PBE gives HgCdTe<sub>2</sub> (P-4m2, tetragonal) a calculated electronic band gap of 0.0 eV.
PBE+D3 gives the zinc-blende CdTe (110) surface (11.5 Å film) (remark: doubtful: it includes the strain energy of another functional's geometry) a surface energy σ of 0.4 J m-2.
PBEsol gives TiCrC<sub>2</sub> (R-3m, rhombohedral) an a-axis length of 2.929 Å, a c-axis lattice parameter of 14.42 Å, a mass per unit volume of 5.759 g/cm3, a mean nearest-neighbor separation of 2.057 Å and a shortest nearest-neighbor distance of 2.038 Å.
PBE gives Cs<sub>4</sub>AgAu<sub>3</sub>O<sub>4</sub> (Fmm2, orthorhombic) (remark: doubtful) a harmonic average of the effective mass of holes over crystal directions of 3.986 mₑ.
r²SCAN predicts that LuSc<sub>7</sub>Te (P-6, hexagonal) has a mass per unit volume of 4.580 g/cm3, a mean nearest-neighbor separation of 3.060 Å, an a-axis length of 8.527 Å, a c-axis lattice parameter of 3.554 Å, a mean Lu–neighbor distance (11 nearest neighbors) of 3.250 Å and a mean Sc–neighbor distance (11 nearest neighbors) of 3.292 Å.
In experiments on MoS2 (P63/mmc), the electron affinity is 4 eV. revPBE predicts that a free-standing 2D crystal of 3R-MoS<sub>2</sub> (R3m, rhombohedral) (1 layer) has an electron affinity of 4.1 eV.
PBEsol gives the PtNiSi<sub>2</sub> (010) surface (Pmc2<sub>1</sub>, orthorhombic) (11.6 Å film) a surface energy σ of 2.3 J m-2.
PBEsol gives a neutral N vacancy (site 4 of 8) in GeSi<sub>5</sub>N<sub>8</sub> (Pm, monoclinic) (28-atom cell) an avg. 1NN radial relaxation around the defect (+ outward, − inward) of -0.082 Å and a maximum host-atom displacement of 0.143 Å.
PET-OMat-S (machine-learned potential) gives an Al-on-Cd substitution in brucite-type H<sub>2</sub>CdO<sub>2</sub> (under +1% of biaxial strain in the (0001) plane (on the ordered crystal's own axes), 1 in 6) (remark: doubtful: it includes the strain energy of another functional's geometry) a substitution energy E<sub>sub</sub> of -3.1 eV.
rev-vdW-DF2 gives Sn<sub>2</sub>Pt<sub>2</sub>S<sub>3</sub>Se<sub>5</sub> (Pm, monoclinic) (remark: doubtful) a CBM effective mass of 0.89 mₑ.
PBE predicts that HfTiNbVO<sub>8</sub> (Cm, monoclinic) has a D(E) averaged from about 0.4 eV below to about 0.4 eV above E<sub>F</sub> of 0.299 states/eV per atom, a spin polarisation in the vicinity of the Fermi level of 85.24 %, a maximum local spin moment of 1.725 μ_B and a formation energy referenced to the Cm phases of HfTiV<sub>2</sub>O<sub>8</sub> and HfTiNb<sub>2</sub>O<sub>8</sub> of -27.61 meV atom⁻¹.
PBEsol predicts that BaSrZrSnO<sub>6</sub> (I-4, tetragonal) has a mean atomic volume of 14 Å^3/atom.
PBEsol gives the Ti<sub>2</sub>CoNiSi<sub>2</sub> (100) surface (Pmn2<sub>1</sub>, orthorhombic) (7.3 Å film) a vacuum work function of 4.5 eV.
PBE predicts that the La<sub>3</sub>Ni<sub>2</sub>B<sub>2</sub>N<sub>3</sub> (100) surface (I4/mmm, tetragonal) (7.4 Å film) has a D(E) averaged from about 0.2 eV below to about 0.2 eV above E<sub>F</sub> of 0.456 states/eV per atom.
LDA predicts that Ge<sub>2</sub>SSe (Pm, monoclinic) has a harmonic average of the effective mass of holes over crystal directions of 0.452 mₑ.
SevenNet-l3i5 (machine-learned potential) gives the FeAl (110) surface (Pm-3m, cubic) (8.1 Å film) a surface energy σ of 1.6 J m-2.